orthorhombic Au2SrSiSe4 (I222) / r2SCAN+rVV10 / distance to the next valence band: 0.90 eV
trigonal Sn2MgCs3Cl9 (P-3m1) / r2SCAN+rVV10 / distance to the next valence band: 1.46 eV
rhombohedral AuLiF6 (R-3) / r2SCAN / distance to the next valence band: 0.13 eV
trigonal MoW2S6 (P3m1) / r2SCAN+rVV10 / distance to the next valence band: 0.21 eV
rhombohedral NdRbO2 (R-3m) / r2SCAN / distance to the next valence band: 0.00 eV
monoclinic AgLaSrTe3 (C2/m) / r2SCAN+rVV10 / distance to the next valence band: 0.13 eV
triclinic C2H8N8O6 (P-1) / r2SCAN+rVV10 / distance to the next valence band: 0.03 eV
monoclinic SnK2I2Cl2 (C2/m) / r2SCAN+rVV10 / distance to the next valence band: 1.30 eV